- β-Si3N4(0001) terminated with 6.0 Cl/nm² and 6.0 NH/nm², reaction N-H* + RuO4 → N-RuO3(OH)*, 1.50 nm² of surface per supercell: optB88-vdW//r2SCAN+rVV10 (remark: not checked against measurements) reaction energy from the separated reactants to the adsorbed products 2.60 eV
- clean TiN (100) facet, reaction [C8H17S]* + MoO2Cl2 → Cl* + [C8H17S]MoO2Cl* at a full inhibitor layer of 1-octanethiol (bound by OctSH → C8H17S* + ½ H2; 5.6 per nm²), less one molecule per cell,, 1.78 nm² of surface per supercell: rev-vdW-DF2//r2SCAN+rVV10 (remark: not checked against measurements; in the adsorbed product the ligand only bridges to the surface; other bonds change too; the reference layer relaxed to a lower form) reaction energy from the separated reactants to the adsorbed products -2.11 eV
- α-cristobalite SiO2(101) with 4.9 single silanols per nm², reaction O-H* + RuCp2 → O-Ru(C5H5)* + CpH (RuCp2 = bis(cyclopentadienyl)ruthenium), 1.63 nm² cell: ωB97M-V//r2SCAN+rVV10 (remark: not checked against measurements) reaction energy from the separated reactants to the adsorbed products 0.61 eV, net reaction energy with reactants and products at infinite separation 2.25 eV, desorption energy of the gaseous by-product 1.64 eV
- NH2- and H-passivated Si(100)-(2×1) with one of each on every dimer and the NH2 groups lined up on a single side of the row, reaction [C4H9S]* + HfCl4 → Cl* + [C4H9S]HfCl3 at a full inhibitor layer of butanethiol (bound by BuSH + NH2* → C4H9S* + NH3; 3.4 per nm²), less one molecule per cell,, 1.18 nm² of surface per supercell: r2SCAN+rVV10 (remark: not checked against measurements) reaction energy from the separated reactants to the adsorbed products -0.70 eV